Computed values

- Ba2AcSbO6 (space group R-3): r²SCAN shifted to the HSE06 gap absorption threshold for vertical transitions at α = 1 μm⁻¹ 6.03 eV, theoretical absorption onset relative to the band gap 0.62 eV, absorption threshold for vertical transitions at α = 10 μm⁻¹ 6.31 eV, α_dir(589 nm) 0.00 per μm, limiting efficiency of a 0.5-micrometre-thick solar cell based on the direct absorption spectrum 0.0 %
- Sr2NiRh3 (space group R-3m): DFT (r2SCAN) shear modulus 38.0 GPa, modulus of elasticity 102 GPa, lateral contraction ratio ν 0.34, theoretical density 8.17 g/cm³, bulk modulus of elasticity 106 GPa, universal anisotropy index A^U 0.09
- Ti3NiPt2GaAl2 (space group Amm2): DFT (r2SCAN) saturation magnetization 0.038 T, P(E_F) 50 %
- Pd6S (space group P-31c): DFT (r2SCAN) real part of the dielectric constant at a wavelength of 633 nm -5.2, ε_2 at 633 nm 21
- Y3RuPt2 (space group Cmmm): DFT (r2SCAN) minimum Y–Ru interatomic distance 2.95 Å, minimum Y–Pt interatomic distance 2.98 Å
- KMnAlO4 (space group P2/m): r²SCAN+U m_e* (DOS) 4.7 m_0, electron effective density of states (Nc) at room temperature 2.6e+20 per cm³, energy of the next same-spin conduction band above the lowest conduction band 0.49 eV, effective mass of holes 3.7 m_0, m_h* (DOS) 7.9 m_0, VB effective density of states at room temperature 5.5e+20 per cm³
- HgTiO3 (mercury titanate) (space group R-3c): DFT (r2SCAN) theoretical smallest direct gap including spin–orbit coupling (SOC) 1.75 eV
- PtCu5 (space group C2/m): DFT (r2SCAN) average volume per atom 12.2 Å3/atom